DFT results

Task: estimate the PBEsol result for Sc3Pt2Ga (#71) (+1% biaxial (010) strain at constant perpendicular cell length).
Answer: mean density of states in a window of roughly ±0.2 eV centred on EF 0.553 states/eV per atom, strain energy per atom 2.699 meV per atom and average in-plane normal stress (+ tensile, − compressive) 2.500 GPa

Task: estimate the PBEsol result for ZrSi2 (Cmcm) (-1% biaxial strain in the (010) plane).
Answer: mean density of states in a window of roughly ±0.2 eV centred on EF 0.236 states/eV per atom, strain energy per atom 3.355 meV per atom and average in-plane normal stress (+ tensile, − compressive) -3.228 GPa

Q: What does TPSS give for Cr (#229)?
A: The mean density of states in a window of roughly ±0.2 eV centred on EF is 0.680 states/eV per atom and the average band velocity magnitude at EF is 5.394 10⁵ m/s.

Task: estimate the r2SCAN result for Ba2Au2Sn (#15).
Answer: mean density of states in a window of roughly ±0.2 eV centred on EF 0.250 states/eV per atom

Task: estimate the PBEsol result for TaCo5Al4 (#123) (6 GPa).
Answer: mean density of states in a window of roughly ±0.2 eV centred on EF 0.389 states/eV per atom

Task: estimate the r2SCAN result for CoCuAl (#107) (+0.75% uniaxial strain parallel to [100]).
Answer: mean density of states in a window of roughly ±0.2 eV centred on EF 0.428 states/eV per atom and average band velocity magnitude at EF 4.393 10⁵ m/s

Q: What does PBEsol give for NpAsS (P4/nmm) (+1.5% biaxial strain in the (001) plane)?
A: The mean density of states in a window of roughly ±0.2 eV centred on EF is 1.829 states/eV per atom, the near-EF spin polarization is 85.98 %, the largest atomic spin magnetic moment is 3.558 μB, the strain energy per atom is 7.249 meV per atom and the average in-plane normal stress (+ tensile, − compressive) is 3.921 GPa.

Q: What does r2SCAN+rVV10 give for Sc6In2CN (#123)?
A: The mean density of states in a window of roughly ±0.2 eV centred on EF is 0.366 states/eV per atom.

Task: estimate the LDA result for full-Heusler VFe2Al (ε_biax = +0.5% in the (001) plane).
Answer: mean density of states in a window of roughly ±0.2 eV centred on EF 0.119 states/eV per atom, strain energy per atom 0.888 meV per atom and average in-plane normal stress (+ tensile, − compressive) 2.593 GPa

Task: estimate the PBEsol result for MnFe3Al2 (#65) (8 GPa).
Answer: mean density of states in a window of roughly ±0.2 eV centred on EF 1.005 states/eV per atom, near-EF spin polarization 40.25 % and largest atomic spin magnetic moment 1.520 μB

Q: What does v2-sregTM give for ScIrRu2 (P4/mmm)?
A: The mean density of states in a window of roughly ±0.2 eV centred on EF is 1.128 states/eV per atom and the average band velocity magnitude at EF is 4.078 10⁵ m/s.

Q: What does r2SCAN+SOC give for TiPt3Ag2 (Cmmm)?
A: The mean density of states in a window of roughly ±0.2 eV centred on EF is 0.419 states/eV per atom.

Q: What does r2SCAN give for Ti5Ru3 (#123) (+2.4% biaxial (100) strain at constant perpendicular cell length)?
A: The mean density of states in a window of roughly ±0.2 eV centred on EF is 0.748 states/eV per atom, the strain energy per atom is 23.41 meV per atom and the average in-plane normal stress (+ tensile, − compressive) is 9.768 GPa.

Q: What does PBEsol+SOC give for GdZnSi (#187)?
A: The mean density of states in a window of roughly ±0.2 eV centred on EF is 0.498 states/eV per atom, the largest atomic spin magnetic moment is 6.825 μB and the largest magnitude of the atomic orbital moment μL is 0.027 μB.

Task: estimate the PBEsol result for MgNi2O3 (#65).
Answer: mean density of states in a window of roughly ±0.2 eV centred on EF 0.813 states/eV per atom, near-EF spin polarization -40.40 % and largest atomic spin magnetic moment 0.325 μB

Task: estimate the rSCAN result for WAs2 (#36) (-1.5% uniaxial strain parallel to [001]).
Answer: mean density of states in a window of roughly ±0.2 eV centred on EF 0.185 states/eV per atom

Q: What does HSE06 give for IrCu2Al3 (#164)?
A: The mean density of states in a window of roughly ±0.2 eV centred on EF is 0.207 states/eV per atom.

Q: What does rev-vdW-DF2 give for Zr2S2SeTe (Cm) (at 1 GPa)?
A: The mean density of states in a window of roughly ±0.2 eV centred on EF is 0.124 states/eV per atom.

Q: What does r2SCAN-L give for HfNbF6 (#225) (ε_biax = -1% in the (111) plane)?
A: The mean density of states in a window of roughly ±0.2 eV centred on EF is 1.389 states/eV per atom.

Task: estimate the TPSS result for YCuSi (#129) (3 GPa).
Answer: mean density of states in a window of roughly ±0.2 eV centred on EF 0.374 states/eV per atom

Task: estimate the rev-vdW-DF2 result for HfSTe (#166) (6 GPa).
Answer: mean density of states in a window of roughly ±0.2 eV centred on EF 0.298 states/eV per atom

Q: What does PBEsol give for CdZn4Se5 (#139) (using the PbZn4Se5 cell parameters)?
A: The mean density of states in a window of roughly ±0.2 eV centred on EF is 0.386 states/eV per atom.

Task: estimate the HSE12s result for YGa (Cmcm) (+2% uniaxial strain along [100]).
Answer: mean density of states in a window of roughly ±0.2 eV centred on EF 0.673 states/eV per atom, average band velocity magnitude at EF 3.250 10⁵ m/s, strain energy per atom 2.657 meV per atom and stress along the uniaxial loading direction (positive for tension) 1.782 GPa

Q: What does PBEsol give for WNi7 (#225) (+0.8% uniaxial strain parallel to [111])?
A: The mean density of states in a window of roughly ±0.2 eV centred on EF is 1.143 states/eV per atom and the strain energy per atom is 0.851 meV per atom.